W₂FeB₂ [P4/mbm], Fe-site Cu, 1 in 6; r2SCAN; a: 5.761 Å; length of lattice vector c: 3.156 Å; doped-site bond distance d_avg, averaged over the 4 nearest neighbours: 2.333 Å; relative change in volume per atom: 0.246 %